Simulation summary

PBE0-D3(BJ)/SMD//B3LYP-D4 predicts that Si–N scission by H3PO4(aq) at Si(OH)2-NH in cyclo-Si(OH)2NH(SiH2NH)3 (Si3N4 cluster model) (3 further explicit waters, etchant at 1 mol/L, associative path) (remark: this method missed its lab check) has a free energy of the pre-reaction complex with respect to the isolated reactants at 25 °C of 9.5 kJ mol⁻¹, a G_rel of the 1st TS (forming Si–O bond, 25 °C, zero at separated reactants) of 38.0 kJ mol⁻¹, a ΔG(separated reactants → intermediate adduct) at 25 °C of 8.5 kJ mol⁻¹, a G(TS2) − G(separated reactants) for the Si–N bond-breaking step at 25 °C of 25.2 kJ mol⁻¹ and a G_rel of the product complex (25 °C, reference: infinitely separated reactants) of -47.5 kJ mol⁻¹.
r2SCAN gives SrAg2Ge2 (I4/mmm) (remark: not checked against measurements) a Ge-s fraction of the projected DOS at the Fermi energy of 5 % and a Ge-p fraction of the projected DOS at the Fermi energy of 66 %.
optB88-vdW//rev-vdW-DF2 predicts that NH3 adsorbed on Ru(0001) precovered with 11.8 O per nm² (1.02 nm² cell) (remark: the same calculation in rev-vdW-DF2 missed its lab check on clean surfaces) has an E_ad (negative = bound) of -1.68 eV and an adsorption energy penalty vs. the clean surface (positive = weaker binding) of -0.52 eV.
PBEsol on rescaled r2SCAN geometries gives an additional H atom in a-Ti60Ni40 (in one cell, at the most stable site, with nearby atoms Ti 1.85, Ti 1.87, Ti 1.89, Ti 1.89 Å away, without zero-point energy) (remark: the same calculation in r2SCAN missed its lab check on diffusion barriers; a learned potential made the glass) a lowest site solution energy per atom referenced to gaseous H2 of -0.91 eV.
optB88-vdW//r2SCAN+rVV10 gives the reaction Hf(OtBu)4 → C16H35HfO4* + H* (by C-H scission; Hf(OtBu)4 = tetrakis(tert-butoxo)hafnium) at a full inhibitor layer of acetylacetone (enol) (bound by Hacac → C5H7O2* + ½ H2; 2.7 per nm²) on clean (111) surface of copper (1.48 nm² cell) (remark: not checked against measurements; the inhibitors move aside, over an unknown barrier) an apparent activation energy relative to the separated reactants of 0.62 eV, a reaction barrier from the adsorbed state of 1.69 eV, a ΔE_TS = E_TS(with inhibitor) − E_TS(without inhibitor), best site on each surface of 0.47 eV and a reaction energy to the adsorbed products, relative to the separated reactants of -0.25 eV.
harmonic transition-state theory on rev-vdW-DF2 predicts that the reaction HCHO* → CH2* + O* on Sc/Si-terminated ScSi(010) (axes c < a < b) (remark: this method missed its lab check on barriers; the program warned about an electronic state) has a log10(k_rev/s⁻¹) at 300 °C, per site at unit coverages of -2.9.
ωB97X-D3(BJ) predicts that the gas-phase reaction Si(CH3)3(OCH3) + Si(NH2)4 → Si(CH3)3(NHSi(NH2)3) + CH3OH (second reactant: a molecular model of an amino group; surface modeled: silicon nitride) has a S(TS) − S(separated reactants) at 298 K and 1 bar on the singlet spin surface of -187.1 J/(mol K) and a zero-point vibrational energy contribution to the enthalpy of activation from separated reactants along the singlet path of 1.2 kJ mol⁻¹.
ωB97M-V//ωB97X-D3(BJ) gives the gas-phase dissociative ionization e⁻ + BCl2(dmae) → BCl2 + dmae⁺ (rearranged) + 2 e⁻ (dmae: 2-dimethylaminoethoxo) (remark: not checked against measurements) a thermochemical threshold E_th(0 K) of 11.29 eV.